First-principles data

r2SCAN run on amorphous In2O3, O atom (bonded to 4 In; 3.01 Å from the defect) at interstitial H (charge +1; as a hydroxyl; nearest metals In at 2.6 Å, In at 2.8 Å, In at 2.9 Å, In at 3.2 Å and In at 3.3 Å) (remark: not checked against measurements; a learned potential made the glass; without the cell's charged background, about 0.2 eV higher per unit of positive charge; with the core hole its sign may differ) finished: initial-state oxygen 1s core-electron binding energy minus its mean value in the film without defects = 0.51 eV, initial-state oxygen 1s core-electron binding energy minus that of the same atom without the defect = 0.07 eV